Computed values

The (010) surface of Hf2ZrCoCu2Al3 (Amm2) (d_slab = 16.7 Å) was studied in DFT (PBEsol), where its surface energy equals 2.2 J m-2. Within PBEsol+SOC, the (110) surface of CrIrGa2 (Fm-3m) (d_slab = 4.3 Å) is found to have a surface energy of 1.5 J m-2. The (110) surface of RuPt4Pd (P4/mmm) (d_slab = 3.9 Å) was studied in hybrid DFT (HSE06) (remark: doubtful: it includes the strain energy of another functional's geometry), where its surface energy equals 2.1 J m-2. Within DFT (PBEsol), the (110) surface of RuCoCu2 (P4/mmm) (d_slab = 5.3 Å) is found to have a surface energy of 2.4 J m-2. The (110) surface of Nb3W4Mo (P4mm) (d_slab = 6.7 Å) was studied in MACE-MPA-0 (machine-learned potential), where its surface energy equals 2.7 J m-2. Within rev-vdW-DF2, the (100) surface of Ti5WGe2Si2 (Cmmm) (d_slab = 5.3 Å) (remark: doubtful: it includes the strain energy of another functional's geometry) is found to have a surface energy of 2.0 J m-2. Within DFT (r2SCAN), the (001) surface of AgZn4 (Immm) (d_slab = 20.4 Å) is found to have a surface energy of 1.3 J m-2. The (010) surface of MgCoAs (Pnma) (d_slab = 5.9 Å) was studied in DFT (PBEsol), where its surface energy equals 1.3 J m-2.